DFT results

porous OSG (SiCOH) with CH3/Si = 2/3 (Si$_{27}$C$_{18}$O$_{45}$H$_{54}$ cell), one CO2 molecule, closest guest–host pair O···H at 2.64 Å, in one cell's bottleneck centred 2.5 Å from the nearest atom of the glass without the guest by transition-state theory on r²SCAN+rVV10 (remark: not checked against measurements; the glass is a bond-switching model; one of the path's saddles is unconfirmed, so the barrier may be too low; uncertain by an order of magnitude or more; a real film may be far more permeable) → common logarithm of that cell's permeation coefficient in mol/(m s Pa) for a dilute gas at 200 °C -11.4, common logarithm of that cell's permeation coefficient in mol/(m s Pa) for a dilute gas at 400 °C -12.0
Si-rich a-SiN:H with 13 at.% H (Si$_{52}$N$_{56}$H$_{16}$ model), one H2O molecule by transition-state theory on r²SCAN on r²SCAN+rVV10 geometries (remark: not checked against measurements; the glass is a bond-switching model; may hold only below about 10^4 Pa; for the intact gas, which may also react with the glass; may be too low, as a cell with no path isn't counted; uncertain by an order of magnitude or more; a real film may be far more permeable) → log10 of the permeability in mol/(m s Pa) (dilute gas, 25 °C, median from one cell) -91.8
hydrogen-free a-SiOC containing 9 at.% carbon (Si$_{42}$C$_{10}$O$_{64}$ cell), one CH4 molecule by transition-state theory on PBE0-D3(BJ) on r²SCAN+rVV10 geometries (remark: not checked against measurements; the glass is a bond-switching model; uncertain by an order of magnitude or more; a real film may be far more permeable) → log10 P (P in mol m⁻¹ s⁻¹ Pa⁻¹, dilute gas, 200 °C, median of 5 cells) -28.2, log10 P (P in mol m⁻¹ s⁻¹ Pa⁻¹, dilute gas, 400 °C, median of 5 cells) -24.4, log10 P (P in mol m⁻¹ s⁻¹ Pa⁻¹, dilute gas, 900 °C, median of 5 cells) -20.3
B/P co-doped amorphous silica (3 B and 2 P per 14 Si, Si$_{28}$B$_{6}$P$_{4}$O$_{75}$ supercell), one HCl molecule, site: bottleneck of one cell, ring atoms: 5 Si, 1 B, 1 P, 7 O, center to nearest atom of undisturbed glass: 2.17 Å, closest contact: H–O 1.82 Å by transition-state theory on r²SCAN+rVV10 (remark: not checked against measurements; the glass is a bond-switching model; may hold only below about 10^4 Pa; for the intact gas, which may also react with the glass; uncertain by an order of magnitude or more; a real film may be far more permeable) → common logarithm of that cell's permeation coefficient in mol/(m s Pa) for a dilute gas at 25 °C -32.2
low-density amorphous SiO$_{2}$, one Ne atom by transition-state theory on r²SCAN+rVV10 (remark: not checked against measurements; the glass is a bond-switching model; may be far too high, as there is hardly a barrier; uncertain by an order of magnitude or more; a real film may be far more permeable; in some cells the barrier is only a lower bound for its path, or a lower path may be missing, or the top is approximate, as no saddle converged) → log10 P (P in mol m⁻¹ s⁻¹ Pa⁻¹, dilute gas, 25 °C, median of 5 cells) -11.6, log10 P (P in mol m⁻¹ s⁻¹ Pa⁻¹, dilute gas, 200 °C, median of 5 cells) -11.9, log10 P (P in mol m⁻¹ s⁻¹ Pa⁻¹, dilute gas, 400 °C, median of 5 cells) -12.1, log10 P (P in mol m⁻¹ s⁻¹ Pa⁻¹, dilute gas, 900 °C, median of 5 cells) -12.2
amorphous SiBCN with 8% H (modelled as Si28B24N54C8H10), one CO2 molecule, at one cell's bottleneck, centred 2.43 Å from the nearest atom of the undisturbed glass, closest contact O to H 1.92 Å by transition-state theory on r²SCAN+rVV10 (remark: not checked against measurements; the glass is a bond-switching model; may hold only below about 10^3 Pa; for the intact gas, which may also react with the glass; the gas reacts beyond the saddle; uncertain by an order of magnitude or more; a real film may be far more permeable) → common logarithm of that cell's permeation coefficient in mol/(m s Pa) for a dilute gas at 25 °C -24.5
hydrogenated silicon nitride glass (SiN:H, H atomic fraction 20%) represented by Si$_{44}$N$_{62}$H$_{26}$, one CH4 molecule, single-cell bottleneck, ring: 6 Si + 6 N, centre to nearest atom of unperturbed glass: 1.77 Å, shortest contact: H–H 1.62 Å by transition-state theory on r²SCAN+rVV10 (remark: not checked against measurements; the glass is a bond-switching model; uncertain by an order of magnitude or more; a real film may be far more permeable) → common logarithm of that cell's permeation coefficient in mol/(m s Pa) for a dilute gas at 25 °C -82.2, common logarithm of that cell's permeation coefficient in mol/(m s Pa) for a dilute gas at 200 °C -57.7, common logarithm of that cell's permeation coefficient in mol/(m s Pa) for a dilute gas at 400 °C -45.3
amorphous C$_{96}$H$_{54}$ (a-C:H, [H] = 36 at.%), one Ne atom, one cell's permeation bottleneck, inside a ring of 21 C, center 1.44 Å from the nearest original glass atom position, tightest contact 1.91 Å from Ne to H by transition-state theory on r²SCAN+rVV10 (remark: not checked against measurements; the glass is a bond-switching model; uncertain by an order of magnitude or more; a real film may be far more permeable) → common logarithm of that cell's permeation coefficient in mol/(m s Pa) for a dilute gas at 25 °C -25.5, common logarithm of that cell's permeation coefficient in mol/(m s Pa) for a dilute gas at 200 °C -21.2, common logarithm of that cell's permeation coefficient in mol/(m s Pa) for a dilute gas at 400 °C -18.9